Simulation summary

Calculations on gaseous Hmmp (name: 1-methoxy-2-methyl-2-propanol) with binary-encounter-Bethe (BEB) theory on Hartree-Fock orbitals with an ωB97M-V threshold yield a peak total electron-impact ionization cross section of 15.8 Å².
Calculations on gaseous ZrCl(OMe) (name: chloro(methoxo)zirconium) with binary-encounter-Bethe (BEB) theory on Hartree-Fock orbitals with an ωB97M-V threshold (remark: not checked against measurements; its ionization threshold is unsure; Hartree-Fock's electronic state may differ from DFT's; a ground state's spin is unsure) yield a peak total electron-impact ionization cross section of 12.4 Å² and an electron energy at the peak of the ionization cross section of 71 eV.
With binary-encounter-Bethe (BEB) theory on Hartree-Fock orbitals with an ωB97M-V threshold, we obtain for gaseous Nb(NtBu)(OH) (name: (tert-butylimido)(hydroxo)niobium) (remark: not checked against measurements; Hartree-Fock's electronic state may differ from DFT's; a ground state's spin is unsure) a peak total electron-impact ionization cross section of 19.6 Å² and an electron energy at the peak of the ionization cross section of 74 eV.
With binary-encounter-Bethe (BEB) theory on Hartree-Fock orbitals with an ωB97M-V threshold, we obtain for gaseous ZnMe(NMe2) (name: (dimethylamido)(methyl)zinc) (remark: not checked against measurements) a peak total electron-impact ionization cross section of 13.9 Å² and an electron energy at the peak of the ionization cross section of 77 eV.
Calculations on gaseous RhCp(CO)(PH3) (name: carbonyl(cyclopentadienyl)(phosphine)rhodium) with binary-encounter-Bethe (BEB) theory on Hartree-Fock orbitals with an ωB97M-V threshold (remark: not checked against measurements; Hartree-Fock's electronic state may differ from DFT's) yield a peak total electron-impact ionization cross section of 23.2 Å² and an electron energy at the peak of the ionization cross section of 76 eV.
Calculations on gaseous Ti(vinyl)Cl3 (name: trichloro(vinyl)titanium) with binary-encounter-Bethe (BEB) theory on Hartree-Fock orbitals with an ωB97M-V threshold (remark: not checked against measurements; Hartree-Fock's electronic state may differ from DFT's) yield a peak total electron-impact ionization cross section of 16.3 Å² and an electron energy at the peak of the ionization cross section of 74 eV.
Calculations on gaseous MoO(OH)2 (name: dihydroxooxomolybdenum) with binary-encounter-Bethe (BEB) theory on Hartree-Fock orbitals with an ωB97M-V threshold (remark: not checked against measurements; Hartree-Fock's electronic state may differ from DFT's; a ground state's spin is unsure) yield a peak total electron-impact ionization cross section of 8.96 Å² and an electron energy at the peak of the ionization cross section of 94 eV.
Calculations on gaseous InEt (name: ethylindium) with binary-encounter-Bethe (BEB) theory on Hartree-Fock orbitals with an ωB97M-V threshold (remark: not checked against measurements) yield a peak total electron-impact ionization cross section of 10.6 Å² and an electron energy at the peak of the ionization cross section of 68 eV.
With binary-encounter-Bethe (BEB) theory on Hartree-Fock orbitals with an ωB97M-V threshold, we obtain for gaseous BH2(NEt2) (name: (diethylamino)borane) (remark: not checked against measurements) a peak total electron-impact ionization cross section of 15.0 Å² and an electron energy at the peak of the ionization cross section of 76 eV.
Calculations on gaseous BH(PH3) (name: hydrido(phosphine)boron) with binary-encounter-Bethe (BEB) theory on Hartree-Fock orbitals with an ωB97M-V threshold (remark: not checked against measurements) yield a peak total electron-impact ionization cross section of 7.51 Å² and an electron energy at the peak of the ionization cross section of 60 eV.
With binary-encounter-Bethe (BEB) theory on Hartree-Fock orbitals with an ωB97M-V threshold, we obtain for gaseous SiH2(PMe3) (name: dihydrido(trimethylphosphine)silicon) (remark: not checked against measurements) a peak total electron-impact ionization cross section of 16.8 Å² and an electron energy at the peak of the ionization cross section of 64 eV.
Calculations on gaseous AlH2(nBu) (name: butyldihydridoaluminium) with binary-encounter-Bethe (BEB) theory on Hartree-Fock orbitals with an ωB97M-V threshold (remark: not checked against measurements) yield a peak total electron-impact ionization cross section of 14.5 Å² and an electron energy at the peak of the ionization cross section of 69 eV.
With binary-encounter-Bethe (BEB) theory on Hartree-Fock orbitals with an ωB97M-V threshold, we obtain for gaseous GaCl2(NHtBu) (name: (tert-butylamido)dichlorogallium) (remark: not checked against measurements) a peak total electron-impact ionization cross section of 20.8 Å² and an electron energy at the peak of the ionization cross section of 76 eV.
Calculations on gaseous CHBr2 (name: dibromomethyl radical) with binary-encounter-Bethe (BEB) theory on Hartree-Fock orbitals with an ωB97M-V threshold (remark: not checked against measurements) yield a peak total electron-impact ionization cross section of 10.0 Å² and an electron energy at the peak of the ionization cross section of 65 eV.
Calculations on gaseous CFI (name: fluoroiodomethylene) with binary-encounter-Bethe (BEB) theory on Hartree-Fock orbitals with an ωB97M-V threshold (remark: not checked against measurements) yield a peak total electron-impact ionization cross section of 7.52 Å² and an electron energy at the peak of the ionization cross section of 68 eV.
With binary-encounter-Bethe (BEB) theory on Hartree-Fock orbitals with an ωB97M-V threshold, we obtain for gaseous SiMe(OEt) (name: ethoxo(methyl)silicon) (remark: not checked against measurements) a peak total electron-impact ionization cross section of 13.1 Å² and an electron energy at the peak of the ionization cross section of 73 eV.
With binary-encounter-Bethe (BEB) theory on Hartree-Fock orbitals with an ωB97M-V threshold, we obtain for gaseous Co(acac) (name: (acetylacetonato)cobalt) (remark: not checked against measurements; Hartree-Fock's electronic state may differ from DFT's) a peak total electron-impact ionization cross section of 15.8 Å² and an electron energy at the peak of the ionization cross section of 86 eV.
Calculations on gaseous Al(OMe)3 (name: trimethoxoaluminium) with binary-encounter-Bethe (BEB) theory on Hartree-Fock orbitals with an ωB97M-V threshold (remark: not checked against measurements) yield a peak total electron-impact ionization cross section of 15.3 Å² and an electron energy at the peak of the ionization cross section of 84 eV.
Calculations on gaseous Ru(allyl)Br(CO)3 (name: (allyl)bromotricarbonylruthenium) with binary-encounter-Bethe (BEB) theory on Hartree-Fock orbitals with an ωB97M-V threshold (remark: not checked against measurements; Hartree-Fock's electronic state may differ from DFT's) yield a peak total electron-impact ionization cross section of 23.0 Å² and an electron energy at the peak of the ionization cross section of 80 eV.
Calculations on gaseous ReF2 (name: rhenium difluoride) with binary-encounter-Bethe (BEB) theory on Hartree-Fock orbitals with an ωB97M-V threshold (remark: not checked against measurements; Hartree-Fock's electronic state may differ from DFT's) yield a peak total electron-impact ionization cross section of 6.65 Å² and an electron energy at the peak of the ionization cross section of 98 eV.
With binary-encounter-Bethe (BEB) theory on Hartree-Fock orbitals with an ωB97M-V threshold, we obtain for gaseous Hdmpd (name: 2,4-dimethyl-1,3-pentadiene) a peak total electron-impact ionization cross section of 17.3 Å².
With binary-encounter-Bethe (BEB) theory on Hartree-Fock orbitals with an ωB97M-V threshold, we obtain for gaseous Pt(CO)2(CNMe) (name: dicarbonyl(methyl isocyanide)platinum) (remark: not checked against measurements; Hartree-Fock's electronic state may differ from DFT's) a peak total electron-impact ionization cross section of 17.6 Å² and an electron energy at the peak of the ionization cross section of 84 eV.
Calculations on gaseous MoO2Cl (name: chlorodioxomolybdenum) with binary-encounter-Bethe (BEB) theory on Hartree-Fock orbitals with an ωB97M-V threshold (remark: not checked against measurements; Hartree-Fock's electronic state may differ from DFT's) yield a peak total electron-impact ionization cross section of 9.11 Å² and an electron energy at the peak of the ionization cross section of 87 eV.
Calculations on gaseous SnMe(vinyl) (name: methyl(vinyl)tin) with binary-encounter-Bethe (BEB) theory on Hartree-Fock orbitals with an ωB97M-V threshold (remark: not checked against measurements) yield a peak total electron-impact ionization cross section of 12.6 Å² and an electron energy at the peak of the ionization cross section of 62 eV.
With binary-encounter-Bethe (BEB) theory on Hartree-Fock orbitals with an ωB97M-V threshold, we obtain for gaseous IrHCl2 (name: dichlorohydridoiridium) (remark: not checked against measurements; Hartree-Fock's electronic state may differ from DFT's) a peak total electron-impact ionization cross section of 11.3 Å² and an electron energy at the peak of the ionization cross section of 74 eV.
Calculations on gaseous SnH3(NHtBu) (name: (tert-butylamido)trihydridotin) with binary-encounter-Bethe (BEB) theory on Hartree-Fock orbitals with an ωB97M-V threshold (remark: not checked against measurements) yield a peak total electron-impact ionization cross section of 17.8 Å² and an electron energy at the peak of the ionization cross section of 71 eV.
With binary-encounter-Bethe (BEB) theory on Hartree-Fock orbitals with an ωB97M-V threshold, we obtain for gaseous GaMe3(NH3) (name: amminetrimethylgallium) (remark: not checked against measurements) a peak total electron-impact ionization cross section of 15.8 Å² and an electron energy at the peak of the ionization cross section of 73 eV.
With binary-encounter-Bethe (BEB) theory on Hartree-Fock orbitals with an ωB97M-V threshold, we obtain for gaseous AlF(OH) (name: fluoro(hydroxo)aluminium) (remark: not checked against measurements) a peak total electron-impact ionization cross section of 5.28 Å² and an electron energy at the peak of the ionization cross section of 86 eV.
Calculations on gaseous Ta(O)H(OiPr)2 (name: hydridodiisopropoxooxotantalum) with binary-encounter-Bethe (BEB) theory on Hartree-Fock orbitals with an ωB97M-V threshold (remark: not checked against measurements; Hartree-Fock's electronic state may differ from DFT's) yield a peak total electron-impact ionization cross section of 23.7 Å² and an electron energy at the peak of the ionization cross section of 83 eV.
With binary-encounter-Bethe (BEB) theory on Hartree-Fock orbitals with an ωB97M-V threshold, we obtain for gaseous Cu(allyl)2 (name: bis(allyl)copper) (remark: not checked against measurements; its ionization threshold is unsure; Hartree-Fock's electronic state may differ from DFT's) a peak total electron-impact ionization cross section of 17.3 Å² and an electron energy at the peak of the ionization cross section of 78 eV.
Calculations on gaseous i-C3F7CN (name: heptafluoroisobutyronitrile) with binary-encounter-Bethe (BEB) theory on Hartree-Fock orbitals with an ωB97M-V threshold yield a peak total electron-impact ionization cross section of 12.4 Å².
With binary-encounter-Bethe (BEB) theory on Hartree-Fock orbitals with an ωB97M-V threshold, we obtain for gaseous RuCl(OH) (name: chloro(hydroxo)ruthenium) (remark: not checked against measurements; Hartree-Fock's electronic state may differ from DFT's) a peak total electron-impact ionization cross section of 9.48 Å² and an electron energy at the peak of the ionization cross section of 80 eV.